At the rev-vdW-DF2 level, HCOOH adsorbed on W(110) shows a zero-point energy change on adsorption of 0.01 eV, a net Bader charge on the adsorbate of -1.03 e, a work function change on adsorption (one adsorbate per 1.14 nm²) of -0.49 eV and a highest harmonic wavenumber of the adsorbate of 3496 cm-1.
At the r2SCAN+rVV10 level, a C atom (in C3H9Si; bonded to 3 H and Si; one of 3 alike) of the adsorbed product of the step SiMe3(NMe2) → SiMe3* + NMe2* on pristine Pt(111) (areal coverage of 0.94 per square nanometer) (remark: the program warned about the relaxation's electronic state; the product may have lower forms) shows a shortest bond length C-H of 1.09 Å, a longest bond length C-H of 1.10 Å, a bond length C-Si of 1.88 Å and a height above the adsorbate-free surface's top heavy atom of 3.1 Å.
At the r2SCAN-D4//ωB97X-D3(BJ) level, the gas-phase dissociative ionization e⁻ + Ni(CO)3(PF3) → Ni(CO)2(PF3) + CO⁺ + 2 e⁻ (remark: not checked against measurements) shows a thermochemical threshold energy at 0 K of 15.39 eV.
At the r2SCAN+rVV10 level, a short-circuited Ir(111)/Hf0.5Zr0.5O2(001)/Ir(111) capacitor with a polar Pca2_1 film (single-domain ordered-alloy film of 8 cation layers, abrupt interfaces, fcc-Ir coherently strained to the film, cubic fluorite as the polarization reference) (remark: not checked against measurements; the electrode is strained by up to 6.7%) shows an out-of-plane zero-field polarization of the structure in the film's middle (counted from cubic fluorite) of 58.0 μC/cm², an electric displacement field in the film's middle of 58.2 μC/cm² and an out-of-plane strain in the film's middle (relative to the bulk at the same in-plane lattice) of -0.3 %.
According to B2GP-PLYP-D3(BJ)//ωB97X-D3(BJ), gaseous W(CO)(NO) (name: carbonyl(nitrosyl)tungsten) (remark: the quartet is spin-contaminated, so the true gap may differ much; spin-contaminated) has an electronic energy of the quartet relative to the doublet of 0.58 eV.
At the HSE06 on r2SCAN geometries level, an O atom (bonded to 3 In and 1 Ga at 1.89 to 2.38 Å) in a-InGaZnO4 model prepared by cooling at 270 K/ps (melt-quench model no. 6, without defects) (remark: such values missed their lab check; a learned potential made the glass) shows a quadrupole coupling C_Q of ¹⁷O of -2.49 MHz.
At the rev-vdW-DF2 level, CH2CN adsorbed on the (111) facet of NiSi2 with Si as the terminating layer shows a shortest bond from adsorbate C to surface Si of 2.06 Å, a shortest bond from adsorbate N to surface Si of 1.97 Å, a C-H bond length within the adsorbate of 1.10 Å, a C-C bond length within the adsorbate of 1.41 Å and a C-N bond length within the adsorbate of 1.18 Å.
At the RPBE on rescaled r2SCAN geometries level, a self-supporting film (orientation (110), thickness 0.45 nm) of cubic titanium nitride (TiN) (Fm-3m) (3 atomic layers thick, [1-10] transport direction, T = 300 K) (remark: not checked against measurements) shows a ballistic conductance per width of 5.39 G₀/nm, a ballistic conductance per cross-sectional area of 0.922 ×10¹⁵ S/m², a ratio to the bulk's ballistic conductance per area of 0.749 and a ratio to the bulk's conductivity (at the same constant relaxation time) of 0.468.
According to RPBE + defect scattering theory, tetragonal molybdenum disilicide (MoSi2) (I4/mmm) (remark: not checked against measurements; this defect holds the excess only above a site fraction of about 4e-07 at 400 °C; only the initial slope, as a whole at.% may add far less; may not be converged with the cell's size; it's magnetic in only some functionals) has a residual resistivity per at.% of excess Mo (dilute limit, with Mo on Si's site as the compensating defect) of 40.9 μΩ cm.
According to r2SCAN+rVV10//rev-vdW-DF2, the surface reaction SiH4* + Br* → SiH3* + HBr* on the Si-terminated NbSi2(10-12) surface (remark: the same calculation in rev-vdW-DF2 missed its lab check; the surface itself rearranges; a lower path, on which other bonds change too, may exist; only an estimate, as no saddle converged) has an activation barrier from the separately adsorbed reactants of 1.86 eV.
At the r2SCAN on HSE06 geometries level, a Hf vacancy in zircon-type hafnium silicate (charge +2, spin 1, about C2 symmetry, nucleus: Hf with 8 O at 2.11 to 2.29 Å, 4.23 Å from the atom with the most spin, mean of 2 alike) (remark: the state is in doubt) shows a net spin on the atom (in its Voronoi cell) of 0.000 electrons.
According to r²SCAN, an O atom (bonded to 2 In and 1 Ga; 2.91 Å from the defect) at an O vacancy holding two H (charge 0; as two H on metals; the missing O was bonded to 1 In and 2 Ga; nearest metals Ga at 1.9 Å, Ga at 2.0 Å, In at 2.3 Å, In at 3.2 Å and Ga at 3.2 Å) in amorphous In-Ga oxide (In:Ga = 3:1) (remark: such values missed their lab check; a learned potential made the glass) has a quadrupole coupling C_Q of ¹⁷O of 4.74 MHz and a field-gradient asymmetry η of 0.16.
According to HSE, a C self-interstitial adjacent to a C self-interstitial in diamond (carbon) (charge -1, spin 1/2, about C1 symmetry, nucleus: C with 3 C at 1.49 to 1.54 Å, with the most spin) has an isotropic ¹³C hyperfine coupling a of 246 MHz, an axial ¹³C hyperfine coupling b (A∥ = a + 2b) of 37.1 MHz, a net spin on the atom (in its Voronoi cell) of 0.342 electrons, a net s spin on the atom (in its PAW sphere) of 0.039 electrons and a net p spin on the atom (in its PAW sphere) of 0.206 electrons.
At the PBE0-D3(BJ) on r2SCAN+rVV10 geometries level, the reaction Al-N + HBr → Al-Br + H-N of one molecule with one Al-N bond in a-AlN (single representative site, r(Al–N) = 1.9 Å, 4 N on the attacked Al, 4 Al on the leaving N, angles to the bond 112°/116°/121°) (remark: a learned potential made the glass) shows a computed gap of the cell at Γ (before the molecule comes) of 4.45 eV.
At the r²SCAN level, fluorine trapped by the osmium vacancy in cubic OsAl (Pm-3m) (F coordinated by 2 Al, vacancy formation energy included, F referenced to F2 gas and removed Os to elemental Os) (remark: not checked against measurements) shows a solution energy (without zero-point energy) of -0.53 eV and a solution energy (with zero-point energy) of -0.52 eV.
According to r2SCAN on HSE06 geometries, Sn on a lattice site adjacent to a single vacancy in silicon (Si) (charge -1, spin 1/2, about C2h symmetry, nucleus: Si with 4 Si at 2.36 to 2.38 Å, 6.69 Å from the atom with the most spin, mean of 2 alike) (remark: sensitive to the k-mesh; the isotropic part lacks core polarization) has an isotropic ²⁹Si hyperfine coupling a of 5.51 MHz and an axial ²⁹Si hyperfine coupling b (A∥ = a + 2b) of 0.62 MHz.